Relaxed structures from a DFT study of interstitial Ni in GaAlSb2 (P-4m2)

They can include metastable forms and reference structures, such as a clean host or a free molecule. Learned potentials proposed many of the starting structures, and made any amorphous part.

A periodic cell (Al12Ga12NiSb24, charge +2), relaxed in r2SCAN+rVV10:
49
Lattice="-4.3383 -8.6766 -6.1288 4.3383 -8.6766 6.1288 -8.6766 4.3383 6.1288" pbc="T T T"
Ni -3.309 -8.674 -3.78
Al -6.568 -6.499 -3.034
Sb -2.179 -12.982 -1.53
Sb -6.51 -8.68 -1.517
Sb -2.234 -8.678 -1.462
Sb -2.186 -4.378 -1.522
Sb -6.514 -4.325 -1.51
Ga -4.392 -8.68 0.042
Ga -4.347 -4.352 -0.012
Ga -12.948 -4.332 0.001
Ga -8.674 -4.34 0.001
Sb -4.341 -10.865 1.546
Sb 0 -10.853 1.531
Sb -8.648 -6.517 1.514
Sb -4.335 -6.497 1.545
Sb 0.012 -6.503 1.524
Sb -8.656 -2.162 1.507
Sb -4.339 -2.177 1.513
Sb -0.067 -15.131 1.569
Sb -0.051 -2.227 1.555
Al -10.829 -6.498 2.989
Al -10.834 -2.18 2.991
Al -6.5 -2.164 3.04
Al -6.518 -10.854 3.053
Al 2.171 -10.855 3.066
Al -2.167 -10.843 3.061
Al -6.501 -6.517 3.062
Al -2.155 -6.506 3.053
Al -2.212 -2.179 3.087
Sb -6.487 -13.028 4.605
Sb -6.472 -8.69 4.601
Sb -2.139 -8.671 4.599
Sb -2.176 -4.354 4.621
Sb -6.483 -4.331 4.586
Sb -6.471 0.009 4.586
Sb 2.207 -8.679 4.655
Ga -8.645 -0.036 6.043
Ga -4.305 -8.669 6.109
Ga 0.017 -8.678 6.123
Ga -8.65 -8.65 6.058
Ga -4.338 -4.35 6.133
Ga -8.629 -4.341 6.089
Ga -0.002 -4.327 6.113
Ga -4.325 -0.013 6.122
Sb -0.014 -6.501 7.641
Sb -4.354 -6.518 7.656
Sb -4.343 -2.178 7.655
Al -2.18 -6.503 9.161
Al -6.497 -2.169 9.189

A periodic cell (Al12Ga12NiSb24, charge +2, atomic moments summing to 1.3 μB), relaxed in r2SCAN+rVV10 with forces of up to 0.16 eV/Å left:
49
Lattice="-4.3383 -8.6766 -6.1288 4.3383 -8.6766 6.1288 -8.6766 4.3383 6.1288" pbc="T T T"
Ni -3.334 -8.673 -3.783
Al -6.573 -6.505 -3.032
Sb -2.176 -12.993 -1.542
Sb -6.517 -8.68 -1.517
Sb -2.227 -8.681 -1.458
Sb -2.186 -4.363 -1.533
Sb -6.503 -4.326 -1.519
Ga -4.339 -12.997 -0.016
Ga -4.397 -8.687 0.046
Ga -4.346 -4.361 -0.006
Ga -12.957 -4.334 -0.012
Ga -8.666 -4.341 0.003
Sb -0.074 -15.137 1.55
Sb -4.336 -10.866 1.54
Sb 0.005 -10.843 1.531
Sb -8.65 -6.515 1.507
Sb -4.334 -6.507 1.533
Sb 0.005 -6.518 1.522
Sb -8.649 -2.167 1.508
Sb -4.344 -2.181 1.505
Sb -0.07 -2.215 1.528
Al -10.824 -6.481 3.007
Al -10.82 -2.199 3.018
Al -6.515 -10.854 3.057
Al -2.167 -10.836 3.068
Al -6.502 -6.52 3.061
Al -2.165 -6.509 3.06
Al -6.499 -2.168 3.05
Al -2.225 -2.176 3.09
Sb -6.478 -13.019 4.604
Sb -6.463 -8.691 4.594
Sb -2.142 -8.671 4.606
Sb 2.192 -8.673 4.649
Sb -2.17 -4.352 4.608
Sb -6.474 -4.339 4.574
Sb -6.469 0.01 4.58
Ga -8.64 -0.066 6.05
Ga -4.31 -8.664 6.125
Ga 0.012 -8.675 6.14
Ga -8.642 -8.621 6.062
Ga -8.613 -4.343 6.097
Ga -4.336 -4.349 6.134
Ga -4.337 -0.02 6.132
Sb -0.016 -6.492 7.636
Sb -4.343 -6.512 7.655
Sb -4.34 -2.184 7.65
Al -6.5 -6.504 9.202
Al -2.177 -6.496 9.176
Al -6.498 -2.171 9.192

A periodic cell (Al12Ga12NiSb24, charge +4), relaxed in r2SCAN+rVV10:
49
Lattice="-4.3383 -8.6766 -6.1288 4.3383 -8.6766 6.1288 -8.6766 4.3383 6.1288" pbc="T T T"
Al -6.545 -6.512 -3.078
Sb -2.225 -12.997 -1.516
Sb -6.457 -8.678 -1.519
Sb -6.416 -4.356 -1.509
Sb -2.122 -4.338 -1.47
Sb -2.162 -8.702 -1.446
Ga -0.057 -13.051 -0.057
Ga -4.384 -12.979 0.018
Ga -8.644 -8.66 -0.043
Ga -4.344 -8.669 0.04
Ga 0.013 -8.682 0.017
Ga -4.289 -4.355 0.029
Ga -8.537 -4.35 0.061
Sb 0.022 -10.895 1.521
Sb -8.664 -6.549 1.542
Sb 0.004 -6.502 1.538
Sb -4.303 -2.18 1.54
Sb 0.053 -2.122 1.502
Sb 0.09 -15.192 1.624
Sb -4.366 -10.84 1.604
Sb -4.325 -6.521 1.572
Sb -8.607 -2.183 1.571
Al -6.612 -10.847 3.05
Al -2.131 -2.145 3.036
Al -2.161 -10.869 3.072
Al 2.174 -10.879 3.073
Al -10.833 -6.472 3.07
Al -6.523 -6.506 3.062
Al -2.152 -6.494 3.079
Al 2.16 -6.489 3.058
Al -10.747 -2.183 3.141
Al -6.45 -2.175 3.09
Sb -2.108 -8.679 4.604
Sb 2.144 -8.664 4.59
Sb -6.509 -4.355 4.644
Sb -2.158 -4.308 4.602
Sb -6.479 0.018 4.623
Sb -6.364 -13.015 4.683
Sb -6.395 -8.681 4.699
Ni -7.503 -10.854 5.431
Ga 0.008 -8.699 6.149
Ga -4.328 -4.336 6.099
Ga -8.629 0.008 6.132
Ga -4.214 -8.692 6.188
Sb -0.006 -6.487 7.637
Sb -4.375 -2.156 7.615
Sb -4.337 -6.476 7.661
Al -2.186 -6.504 9.173
Ga -4.37 -4.311 12.187

A periodic cell (Al12Ga12NiSb24, charge +4, atomic moments summing to 2.6 μB), relaxed in r2SCAN+rVV10:
49
Lattice="-4.3383 -8.6766 -6.1288 4.3383 -8.6766 6.1288 -8.6766 4.3383 6.1288" pbc="T T T"
Ni -4.43 -8.661 -3.153
Al -6.488 -6.515 -3.053
Sb -2.211 -13.022 -1.546
Sb -2.21 -8.692 -1.499
Sb -6.466 -4.336 -1.503
Sb -2.208 -4.337 -1.542
Sb -6.498 -8.654 -1.44
Ga -8.65 -4.344 -0.021
Ga -4.323 -4.326 0.031
Ga -4.322 -8.684 0.109
Sb 0.005 -15.153 1.455
Sb -0.009 -10.845 1.547
Sb -8.673 -6.483 1.527
Sb -0.019 -6.515 1.527
Sb -8.671 -2.186 1.519
Sb 0.002 -2.197 1.47
Sb -4.314 -2.136 1.53
Sb -4.331 -10.88 1.559
Sb -4.344 -6.481 1.557
Al -10.856 -6.522 3.039
Al -6.511 -10.848 3.068
Al -2.166 -10.844 3.084
Al -6.515 -6.525 3.077
Al -2.17 -6.509 3.077
Al -10.852 -2.192 3.052
Al -6.502 -2.177 3.056
Al -2.153 -2.143 3.08
Sb -6.48 -13.011 4.611
Sb -6.488 -8.687 4.621
Sb -2.176 -8.673 4.627
Sb 2.158 -8.672 4.6
Sb -6.497 -4.337 4.592
Sb -2.143 -4.323 4.617
Sb -6.497 0.015 4.572
Ga -8.702 -8.579 6.039
Ga -8.689 -0.104 6.033
Ga -4.333 -8.685 6.146
Ga -0.002 -8.672 6.114
Ga -8.618 -4.357 6.141
Ga 0.006 -4.359 6.146
Ga -4.329 -4.347 6.107
Ga -4.424 -0.005 6.193
Sb -4.322 -6.5 7.643
Sb -4.321 -2.196 7.649
Sb 0.028 -6.523 7.664
Al -6.485 -6.505 9.17
Al -2.158 -6.491 9.172
Al -6.5 -2.179 9.161
Ga -4.33 -4.351 12.196

A periodic cell (Al12Ga12NiSb24), relaxed in r2SCAN+rVV10:
49
Lattice="-4.3383 -8.6766 -6.1288 4.3383 -8.6766 6.1288 -8.6766 4.3383 6.1288" pbc="T T T"
Al -2.205 -6.551 -3.114
Al -6.554 -6.491 -3.08
Sb -2.18 -12.977 -1.567
Sb -6.552 -8.677 -1.569
Sb -2.194 -4.385 -1.563
Sb -2.151 -8.682 -1.5
Sb -6.552 -4.339 -1.51
Ga -0.04 -13.006 -0.011
Ga -4.395 -8.681 -0.04
Ga 0.015 -8.684 0.023
Ga -0.045 -4.354 -0.013
Ga -8.723 -4.344 0.009
Ga -4.352 -4.344 -0.02
Sb -0.05 -15.177 1.499
Sb -0.023 -10.86 1.532
Sb -4.352 -10.848 1.487
Sb -8.634 -6.564 1.542
Sb -4.333 -6.518 1.495
Sb 0.002 -6.506 1.523
Sb -4.35 -2.176 1.499
Sb -0.032 -2.17 1.48
Sb -8.648 -2.125 1.548
Ni -9.818 -4.352 2.217
Al -6.518 -10.845 3.035
Al -10.87 -6.476 3.009
Al -2.186 -2.18 3.039
Al -2.203 -10.851 3.064
Al 2.148 -10.867 3.065
Al -6.473 -6.513 3.078
Al -2.175 -6.512 3.053
Al 2.167 -6.492 3.062
Al -6.484 -2.164 3.085
Sb -6.537 -13.006 4.584
Sb -6.549 -8.69 4.587
Sb -2.195 -8.68 4.592
Sb 2.136 -8.679 4.576
Sb -6.515 -4.341 4.601
Sb -2.186 -4.342 4.585
Sb -6.554 0.023 4.583
Ga -4.387 -8.674 6.086
Ga -0.024 -8.68 6.115
Ga 4.305 -8.667 6.106
Ga -4.348 -4.344 6.125
Ga -0.006 -4.337 6.092
Ga -4.39 -0.012 6.081
Sb -4.369 -6.523 7.635
Sb -0.034 -6.502 7.62
Sb -4.352 -2.162 7.631
Al -2.198 -6.493 9.166

A periodic cell (Al12Ga12NiSb24, charge -2), relaxed in r2SCAN+rVV10:
49
Lattice="-4.3383 -8.6766 -6.1288 4.3383 -8.6766 6.1288 -8.6766 4.3383 6.1288" pbc="T T T"
Ga -4.254 -8.801 -5.948
Al -2.202 -6.637 -3.069
Al -6.479 -6.519 -3.043
Sb -2.191 -12.735 -1.735
Sb -2.186 -4.382 -1.579
Sb -6.478 -8.712 -1.525
Sb -6.548 -4.337 -1.503
Sb -2.188 -8.667 -1.368
Ga -4.223 -13.059 -0.066
Ga -0.128 -12.983 -0.098
Ga -4.344 -4.36 -0.027
Ga -4.356 -8.719 0.099
Ga 0.008 -8.704 0.09
Ga -8.728 -4.434 0.094
Ni -10.845 -3.487 0.945
Sb -0.026 -15.097 1.475
Sb -4.338 -10.916 1.538
Sb 0.026 -10.891 1.535
Sb -8.65 -6.642 1.541
Sb -4.345 -2.199 1.517
Sb -8.69 -2.099 1.48
Sb -4.352 -6.507 1.552
Sb 0.048 -6.52 1.557
Sb -0.034 -2.373 1.588
Al -10.866 -5.355 2.302
Al -6.505 -10.86 3.044
Al -6.54 -2.231 3.044
Al -2.153 -10.859 3.068
Al 2.171 -10.825 3.114
Al -6.509 -6.561 3.105
Al -2.149 -6.49 3.054
Al -2.193 -2.232 3.099
Al 2.187 -6.416 3.185
Sb -6.502 -13.013 4.55
Sb -6.505 -8.722 4.633
Sb -2.107 -8.666 4.577
Sb 2.274 -8.651 4.649
Sb -6.536 -4.375 4.622
Sb -6.513 -0.044 4.574
Sb -2.179 -4.372 4.665
Ga 0.069 -8.684 6.127
Ga -4.286 -8.638 6.101
Ga -8.703 -0.094 6.088
Ga -4.334 -0.079 6.106
Ga -4.361 -4.359 6.167
Sb -4.348 -6.512 7.669
Sb 0.026 -6.521 7.66
Sb -4.362 -2.196 7.669
Al -2.158 -6.528 9.196

A periodic cell (Al12Ga12NiSb24, charge -1, atomic moments summing to 0.6 μB), relaxed in r2SCAN+rVV10:
49
Lattice="-4.3383 -8.6766 -6.1288 4.3383 -8.6766 6.1288 -8.6766 4.3383 6.1288" pbc="T T T"
Al -2.248 -10.833 -3.126
Al -6.607 -6.49 -3.078
Al -2.262 -6.521 -3.127
Sb -2.192 -13.003 -1.579
Sb -6.572 -8.679 -1.565
Sb -2.183 -4.357 -1.572
Sb -2.198 -8.678 -1.519
Sb -6.502 -4.328 -1.537
Ga -8.7 -4.328 -0.072
Ga -0.059 -12.977 -0.03
Ga -4.409 -8.68 -0.031
Ga -0.028 -8.676 0.007
Ga -0.052 -4.385 -0.026
Ga -4.325 -4.338 -0.022
Ga -12.025 -4.335 0.719
Sb -0.109 -15.088 1.527
Sb -4.377 -10.852 1.477
Sb -0.015 -10.841 1.518
Sb -8.695 -6.545 1.487
Sb -4.368 -6.512 1.495
Sb -0.001 -6.515 1.525
Sb -0.094 -2.273 1.523
Sb -4.389 -2.153 1.472
Sb -8.71 -2.119 1.495
Ni -10.037 -4.336 2.075
Al -6.558 -10.827 2.992
Al -2.207 -10.845 3.03
Al -6.536 -6.505 3.043
Al -2.195 -6.515 3.033
Al -6.538 -2.168 3.031
Al -2.252 -2.187 3.048
Al 2.116 -10.766 3.131
Al 2.132 -6.602 3.138
Sb -6.493 -13.008 4.48
Sb -6.563 -8.685 4.562
Sb -2.174 -8.681 4.569
Sb -2.218 -4.352 4.587
Sb -6.55 -4.335 4.573
Sb -6.574 0.012 4.553
Sb 2.395 -8.688 4.749
Ga 0.078 -8.684 6.012
Ga -4.379 -8.653 6.053
Ga -4.383 -4.354 6.121
Ga -0.016 -4.349 6.088
Ga -4.421 -0.032 6.074
Sb -4.433 -6.526 7.628
Sb -0.061 -6.535 7.59
Sb -4.416 -2.173 7.628
Al -2.232 -6.517 9.113

A periodic cell (Al12Ga12NiSb24, charge +1, atomic moments summing to 0.7 μB), relaxed in r2SCAN+rVV10 with forces of up to 0.11 eV/Å left:
49
Lattice="-4.3383 -8.6766 -6.1288 4.3383 -8.6766 6.1288 -8.6766 4.3383 6.1288" pbc="T T T"
Ni -3.313 -8.673 -3.783
Al -6.56 -6.501 -3.036
Sb -2.176 -12.981 -1.543
Sb -6.503 -8.68 -1.523
Sb -2.224 -8.677 -1.466
Sb -2.185 -4.376 -1.534
Sb -6.513 -4.328 -1.518
Ga -4.335 -13.005 -0.011
Ga -8.662 -8.688 -0.002
Ga -4.383 -8.68 0.048
Ga -4.344 -4.352 -0.007
Ga -12.962 -4.337 0.011
Ga -8.675 -4.341 0.005
Sb -0.065 -15.131 1.549
Sb -4.34 -10.864 1.541
Sb 0.001 -10.851 1.522
Sb -8.654 -6.517 1.511
Sb -4.335 -6.499 1.541
Sb 0.01 -6.502 1.518
Sb -8.661 -2.165 1.508
Sb -4.339 -2.179 1.51
Sb -0.052 -2.228 1.54
Al -10.837 -6.484 3.004
Al -10.844 -2.188 3.006
Al -6.502 -2.167 3.046
Al -6.514 -10.859 3.061
Al 2.17 -10.855 3.072
Al -2.165 -10.843 3.065
Al -6.504 -6.513 3.066
Al -2.156 -6.504 3.06
Al -2.208 -2.179 3.09
Sb -6.492 -13.027 4.602
Sb -6.47 -8.687 4.591
Sb -2.142 -8.672 4.596
Sb 2.202 -8.679 4.639
Sb -2.175 -4.35 4.617
Sb -6.482 -4.333 4.584
Sb -6.47 0.006 4.579
Ga -8.648 -0.036 6.049
Ga -4.306 -8.673 6.117
Ga 0.016 -8.679 6.13
Ga -8.65 -8.647 6.064
Ga -4.338 -4.35 6.141
Ga -8.631 -4.338 6.102
Sb -0.011 -6.501 7.636
Sb -4.35 -6.519 7.654
Sb -4.341 -2.177 7.652
Al -2.176 -6.502 9.171
Al -6.499 -2.168 9.198

A periodic cell (Al12Ga12NiSb24, charge +3, atomic moments summing to 0.7 μB), relaxed in r2SCAN+rVV10 with forces of up to 0.10 eV/Å left:
49
Lattice="-4.3383 -8.6766 -6.1288 4.3383 -8.6766 6.1288 -8.6766 4.3383 6.1288" pbc="T T T"
Al -6.536 -6.509 -3.076
Sb -2.219 -12.997 -1.523
Sb -6.463 -8.676 -1.518
Sb -2.161 -8.699 -1.455
Sb -6.431 -4.353 -1.507
Sb -2.124 -4.338 -1.477
Ga -0.048 -13.037 -0.055
Ga -4.368 -12.979 0.014
Ga -8.642 -8.661 -0.036
Ga -4.338 -8.675 0.037
Ga -4.29 -4.353 0.024
Ga -8.547 -4.35 0.06
Sb 0.013 -10.891 1.534
Sb -8.664 -6.545 1.545
Sb 0.012 -6.506 1.539
Sb -4.309 -2.178 1.541
Sb 0.041 -2.125 1.516
Sb 0.072 -15.192 1.618
Sb -4.364 -10.842 1.602
Sb -4.321 -6.518 1.566
Sb -8.615 -2.181 1.573
Al -2.136 -2.149 3.045
Al -2.161 -10.864 3.077
Al -6.588 -10.843 3.058
Al -10.83 -6.473 3.069
Al -6.512 -6.511 3.056
Al -2.145 -6.497 3.076
Al -10.756 -2.184 3.131
Al -6.454 -2.176 3.092
Sb -2.119 -8.676 4.608
Sb 2.143 -8.667 4.587
Sb -6.504 -4.36 4.641
Sb -2.156 -4.315 4.604
Sb -6.481 0.02 4.623
Sb -6.383 -13.021 4.683
Sb -6.409 -8.672 4.699
Ni -7.53 -10.852 5.417
Ga 0.013 -8.694 6.144
Ga -8.659 -4.35 6.145
Ga -4.321 -4.338 6.105
Ga -8.63 0.01 6.136
Ga -4.223 -8.69 6.188
Sb -0.002 -6.489 7.639
Sb -4.36 -2.158 7.623
Sb -4.336 -6.479 7.666
Al -6.5 -6.538 9.2
Al -2.175 -6.502 9.169
Al -6.502 -2.151 9.186
Ga -4.363 -4.322 12.186

A periodic cell (Al12Ga12NiSb24, charge +1, atomic moments summing to 0.7 μB), relaxed in r2SCAN+rVV10 with forces of up to 0.10 eV/Å left:
49
Lattice="-4.3383 -8.6766 -6.1288 4.3383 -8.6766 6.1288 -8.6766 4.3383 6.1288" pbc="T T T"
Ni -5.398 -8.672 -3.801
Al -6.532 -6.517 -3.133
Sb -2.184 -13.032 -1.53
Sb -6.453 -8.664 -1.475
Sb -2.151 -8.682 -1.513
Sb -6.522 -4.38 -1.531
Sb -2.189 -4.319 -1.534
Ga -4.284 -8.686 0.045
Ga -4.357 -4.354 -0.015
Ga -8.682 -4.341 0
Sb -0.003 -10.857 1.52
Sb -8.641 -6.515 1.511
Sb -4.315 -6.496 1.535
Sb 0.012 -6.497 1.518
Sb -8.661 -2.164 1.511
Sb -4.349 -2.172 1.489
Sb 0.052 -15.124 1.574
Sb -4.337 -10.868 1.552
Sb 0.065 -2.22 1.558
Al -6.498 -2.182 3.046
Al -2.172 -2.148 3
Al -6.516 -10.86 3.076
Al -2.162 -10.866 3.07
Al -10.78 -6.514 3.087
Al -6.486 -6.512 3.064
Al -2.148 -6.478 3.063
Al -10.788 -2.17 3.094
Sb -6.495 -8.684 4.598
Sb -2.174 -8.67 4.586
Sb 2.143 -8.667 4.585
Sb -6.499 -4.34 4.599
Sb -2.164 -4.291 4.591
Sb -6.522 0.005 4.563
Sb -6.553 -13.012 4.66
Ga -8.686 -8.658 6.071
Ga -4.33 -8.67 6.118
Ga -0.018 -8.667 6.114
Ga 4.266 -8.668 6.146
Ga -8.659 -4.339 6.123
Ga -4.327 -4.336 6.11
Ga -0.011 -4.318 6.116
Ga -8.695 -0.018 6.074
Ga -4.377 0.003 6.095
Sb -4.341 -6.502 7.638
Sb -0.041 -6.491 7.629
Sb -4.319 -2.166 7.628
Al -6.506 -6.502 9.171
Al -2.192 -6.476 9.192
Al -6.488 -2.161 9.164

A periodic cell (Al12Ga12NiSb24), relaxed in r2SCAN+rVV10 with forces of up to 0.24 eV/Å left:
49
Lattice="-4.3383 -8.6766 -6.1288 4.3383 -8.6766 6.1288 -8.6766 4.3383 6.1288" pbc="T T T"
Al -6.489 -6.482 -3.097
Sb -2.151 -13.012 -1.558
Sb -2.125 -8.66 -1.564
Sb -2.022 -4.357 -1.561
Sb -6.503 -4.304 -1.574
Sb -6.453 -8.637 -1.544
Ni -3.293 -2.256 -0.909
Ga -4.31 -4.282 -0.079
Ga -4.307 -12.983 -0.013
Ga -8.622 -8.653 -0.017
Ga -4.283 -8.62 -0.028
Ga -8.661 -4.305 -0.037
Sb 0.022 -15.134 1.491
Sb -4.306 -10.798 1.486
Sb 0.023 -10.812 1.479
Sb -8.632 -6.473 1.483
Sb 0.035 -6.497 1.5
Sb -4.28 -6.428 1.463
Sb -8.667 -2.133 1.478
Sb 0.059 -2.145 1.503
Sb -4.292 -2.11 1.55
Al -6.47 -10.811 3.036
Al -2.139 -10.803 3.035
Al -10.79 -6.5 3.043
Al -6.456 -6.462 3.016
Al -2.134 -6.451 3.037
Al -10.838 -2.162 3.021
Al -6.509 -2.142 3.027
Al -2.101 -2.126 3.055
Sb -6.482 -12.983 4.565
Sb 2.223 -8.65 4.625
Sb -6.482 -8.634 4.558
Sb -2.181 -8.629 4.563
Sb -6.467 -4.304 4.564
Sb -2.128 -4.296 4.582
Sb -6.436 0.023 4.57
Ga -8.613 -12.983 6.133
Ga -0.021 -8.658 6.092
Ga -8.655 -8.636 6.082
Ga -4.337 -8.618 6.114
Ga -8.635 -4.311 6.089
Ga -4.303 -4.301 6.107
Ga -8.571 0.02 6.132
Sb -4.329 -6.457 7.645
Sb 0.024 -6.491 7.616
Sb -4.309 -2.146 7.639
Al -6.507 -6.495 9.181
Al -2.141 -6.481 9.168
Al -6.494 -2.173 9.167

A periodic cell (Al12Ga12NiSb24), relaxed in r2SCAN+rVV10:
49
Lattice="-4.3383 -8.6766 -6.1288 4.3383 -8.6766 6.1288 -8.6766 4.3383 6.1288" pbc="T T T"
Ga -4.323 -8.693 -6.091
Al -2.18 -10.885 -3.031
Al -6.511 -6.592 -3.024
Al -2.176 -6.553 -2.996
Sb -6.522 -4.364 -1.58
Sb -2.167 -13.046 -1.487
Sb -6.522 -8.747 -1.492
Sb -2.166 -8.724 -1.486
Sb -2.201 -4.36 -1.476
Ga -4.339 -13.033 0.031
Ga 0.003 -13.039 0.042
Ga -4.347 -8.713 0.028
Ga 0.009 -8.693 0.031
Ga -4.381 -4.382 0.043
Ga -0.008 -4.357 0.025
Ga -8.657 -4.377 0.068
Ni -6.53 -3.397 0.836
Sb -4.345 -10.87 1.549
Sb 0.008 -10.86 1.545
Sb 0.004 -6.526 1.549
Sb -4.339 -2.141 1.537
Sb 0.007 -15.21 1.568
Sb -8.685 -6.556 1.559
Sb -4.34 -6.551 1.552
Sb -0.017 -2.193 1.554
Sb -8.694 -2.12 1.55
Al -6.496 -10.852 3.117
Al -2.168 -10.851 3.069
Al 2.162 -10.869 3.109
Al -2.166 -6.557 3.092
Al -6.511 -6.497 3.088
Al 2.174 -6.529 3.093
Al -2.183 -2.252 3.112
Al -6.515 -2.213 3.085
Sb -6.516 -8.668 4.628
Sb -2.166 -8.714 4.637
Sb 2.188 -8.692 4.63
Sb -6.519 -0.037 4.615
Sb -6.472 -13.02 4.658
Sb -6.496 -4.35 4.651
Sb -2.182 -4.405 4.651
Ga 0.012 -8.663 6.141
Ga -4.342 -8.646 6.144
Ga -4.342 -4.36 6.194
Ga -4.36 -0.036 6.154
Sb -4.33 -6.52 7.715
Sb 0.003 -6.514 7.683
Sb -4.325 -2.187 7.695
Al -2.151 -6.519 9.248

A periodic cell (Al12Ga12NiSb24, charge -1, atomic moments summing to 0.4 μB), relaxed in r2SCAN+rVV10 with forces of up to 0.11 eV/Å left:
49
Lattice="-4.3383 -8.6766 -6.1288 4.3383 -8.6766 6.1288 -8.6766 4.3383 6.1288" pbc="T T T"
Al -2.233 -10.833 -3.087
Al -2.273 -6.492 -3.113
Al -5.773 -6.505 -2.601
Sb -2.225 -13 -1.554
Sb -6.574 -8.767 -1.492
Sb -2.175 -8.668 -1.544
Sb -6.603 -4.262 -1.48
Sb -2.188 -4.326 -1.534
Ni -3.672 -6.503 -1.111
Ga -4.399 -8.685 -0.018
Ga -0.016 -8.688 0.005
Ga -4.417 -4.382 -0.028
Ga -8.761 -4.305 0.042
Ga -0.02 -4.341 -0.006
Ga -4.294 -13.117 0.144
Sb 0.043 -15.184 1.324
Sb -0.018 -10.878 1.501
Sb -4.302 -10.845 1.535
Sb -8.715 -6.505 1.526
Sb -0.01 -6.511 1.512
Sb -4.317 -2.227 1.541
Sb -0.043 -2.152 1.494
Sb -4.327 -6.533 1.569
Sb -8.696 -2.154 1.573
Al -6.53 -6.495 3.05
Al -6.486 -10.843 3.06
Al -2.158 -10.805 3.099
Al -2.148 -6.514 3.109
Al 2.154 -6.514 3.069
Al -6.492 -2.186 3.073
Al -2.172 -2.232 3.098
Sb -6.526 -13.043 4.559
Sb -6.481 -8.658 4.577
Sb 2.093 -8.707 4.568
Sb -6.508 -4.349 4.618
Sb -6.53 -0.003 4.59
Sb -2.117 -8.663 4.663
Sb -2.107 -4.37 4.67
Ga -8.695 -8.645 6.021
Ga -4.323 -8.68 6.144
Ga -4.325 -4.355 6.136
Ga -4.397 -0.014 6.153
Ga 0.027 -8.638 6.266
Sb -4.294 -6.515 7.673
Sb -4.344 -2.185 7.669
Sb 0.313 -6.544 7.872
Al -2.039 -6.531 9.138
Al -6.523 -6.524 9.156
Ga -4.386 -4.375 12.147

A periodic cell (Al12Ga12NiSb24, charge +3, atomic moments summing to 0.7 μB), relaxed in r2SCAN+rVV10 with forces of up to 0.16 eV/Å left:
49
Lattice="-4.3383 -8.6766 -6.1288 4.3383 -8.6766 6.1288 -8.6766 4.3383 6.1288" pbc="T T T"
Al -6.492 -6.456 -3.075
Sb -2.186 -12.958 -1.527
Sb -6.525 -8.639 -1.531
Sb -2.209 -8.624 -1.547
Sb -6.493 -4.256 -1.543
Sb -2.185 -4.326 -1.509
Ga -8.671 -8.636 -0.006
Ga -4.371 -8.626 -0.032
Ga -0.099 -8.643 -0.008
Ga -8.665 -4.3 -0.039
Ga -4.356 -4.276 -0.015
Sb 0.014 -15.152 1.536
Sb -4.368 -10.803 1.478
Sb -8.671 -6.46 1.504
Sb -4.392 -6.458 1.499
Sb -8.648 -2.143 1.496
Sb -0.004 -2.147 1.549
Sb 0.094 -10.855 1.567
Sb 0.084 -6.438 1.587
Sb -4.346 -2.161 1.568
Ni -1 -8.657 2.352
Al -6.505 -10.836 3.049
Al -2.199 -10.787 2.973
Al -10.831 -6.465 3.036
Al -2.214 -6.507 2.98
Al -10.817 -2.111 3.025
Al -6.539 -6.44 3.062
Al -2.171 -2.158 3.069
Al -6.527 -2.143 3.081
Sb -6.499 -12.991 4.605
Sb 2.207 -8.657 4.643
Sb -6.522 -8.635 4.569
Sb -2.178 -4.365 4.6
Sb -6.501 0.018 4.626
Sb -2.086 -8.649 4.669
Sb -6.555 -4.304 4.674
Ga -8.641 -12.992 6.13
Ga -8.698 -8.689 6.072
Ga -4.379 -8.653 6.086
Ga -4.348 -4.327 6.12
Ga -0.016 -4.329 6.105
Ga -8.694 0.068 6.081
Ga 0.07 -8.654 6.183
Sb -4.291 -6.495 7.639
Sb -4.309 -2.141 7.632
Sb 0.016 -6.464 7.672
Al -6.422 -6.48 9.224
Al -2.152 -6.49 9.198
Al -6.418 -2.154 9.233

A periodic cell (Al12Ga12NiSb24, charge +2), relaxed in r2SCAN+rVV10 with forces of up to 0.14 eV/Å left:
49
Lattice="-4.3383 -8.6766 -6.1288 4.3383 -8.6766 6.1288 -8.6766 4.3383 6.1288" pbc="T T T"
Al -6.465 -6.521 -3.047
Sb -2.18 -4.312 -1.558
Sb -2.13 -12.998 -1.472
Sb -6.534 -8.699 -1.511
Sb -2.205 -8.714 -1.55
Sb -6.51 -4.337 -1.528
Ga -4.355 -8.71 -0.026
Ga -12.949 -4.351 0.01
Ga -8.679 -4.358 -0.028
Ga -4.335 -4.317 -0.042
Sb 0.014 -15.193 1.522
Sb -4.38 -10.905 1.505
Sb -0.041 -10.823 1.484
Sb -8.696 -6.526 1.503
Sb -4.357 -6.507 1.483
Sb -0.045 -6.51 1.459
Sb -8.7 -2.178 1.489
Sb -0.038 -2.198 1.503
Sb -4.358 -2.125 1.487
Al -6.558 -10.866 3.028
Al -2.202 -10.877 3.021
Al -10.882 -6.534 2.994
Al -6.52 -6.508 3.016
Al -2.194 -6.497 3.012
Al 2.056 -6.502 3.047
Al -10.842 -2.179 3.045
Al -6.533 -2.158 3.01
Al -2.203 -2.144 3.027
Sb -2.226 -8.681 4.538
Sb -6.493 -13.028 4.578
Sb -6.506 -8.683 4.557
Sb 2.228 -8.697 4.637
Sb -6.532 -4.332 4.555
Sb -2.255 -4.325 4.556
Sb -6.515 -0.002 4.566
Ni 1.029 -6.515 5.37
Ga -0.051 -8.673 6.013
Ga -0.075 -4.348 6.022
Ga -8.616 -8.689 6.132
Ga -4.364 -8.692 6.083
Ga -8.699 -4.34 6.052
Ga -4.397 -4.316 6.099
Ga -8.685 0.017 6.061
Ga -4.374 -0.013 6.109
Sb -4.376 -6.506 7.597
Sb 0.025 -6.511 7.701
Sb -4.426 -2.172 7.68
Al -6.551 -6.492 9.112
Al -2.227 -6.511 9.136
